a-InGaZnO₄ (cooling rate 270 K/ps), O atom (bonded to 2 Ga and 1 Zn at 1.84 to 2.03 Å), defect-free, quenched sample 6; r2SCAN (remark: such values missed their lab check; a learned potential made the glass); C_Q (e²qQ/h) of ¹⁷O 5.32 MHz; quadrupolar asymmetry parameter ηQ 0.28